DFT results

formula, case, functional, remark, E(+1/0) − EV in terms of the 4H-SiC valence band edge [eV]
interstitial carbon near the 4H-SiC(11-20)/SiO2 interface, "in a-SiO2, 0.9 Å from interface 1, bonded to 1 C + 2 Si for q = +2 and 1 C + 2 Si for q = -2", DFT-r2SCAN, one site in one model; includes a wider rearrangement of the stack; the same calculation in HSE06 missed its lab check, 0.61